According to the study of doping limits (r²SCAN, against HSE06's band edges), samarium silver oxide (SmAgO$_{2}$) (space group #166) has an n-type doping limit below the conduction band minimum of 1.46 eV, a Fermi-level limit for hole doping, measured upward from the top of the valence band of 0.52 eV and a lower of the n-type and p-type doping limits of 0.52 eV.